At the r²SCAN+rVV10 level, ordered BaSe0.2S0.8 (#71) shows a hole effective mass along b of 0.44 m_0, a hole effective mass along a of 2.0 m_0 and a hole effective mass along the c axis of 2.3 m_0.

According to r2SCAN meta-GGA, Ba2Ag(BO3)2 (#12) has a hole effective mass along b of 0.28 m_0 and a hole eff. mass (2° from c) of 14 m_0.

According to r2SCAN meta-GGA, Ca3NCl3 (P21/m) has a hole effective mass along b of 7.7 m_0 and a hole effective mass along a of 35 m_0.

At the r²SCAN+rVV10 level, C8H10ClN3O2 (#2) shows a hole band mass in a direction inclined at 9° to [100] of 15 m_0 and a mh* (11° from b*) of 35 m_0.

At the r²SCAN+rVV10 level, CaTe2F10 (#15) shows a m*h (26° off [101]) of 3.6 m_0, a hole effective mass along b of 5.3 m_0 and a m*h (6° off [10−1]) of 9.6 m_0.

According to r²SCAN+U+rVV10, NiTeO4 (#74) has a hole effective mass along b of 1.2 m_0 and a hole effective mass along a of 1.9 m_0.

At the r²SCAN+rVV10 level, C12H7BrN2O2S (#2) shows a m*h (16° off [11−1]) of 5.3 m_0 and a m*h (12° off [101]) of 28 m_0.

According to r2SCAN meta-GGA, K2Th(BO3)2 (#166) has a mh* (ab plane) of 1.9 m_0 and a hole effective mass along the c axis of 17 m_0.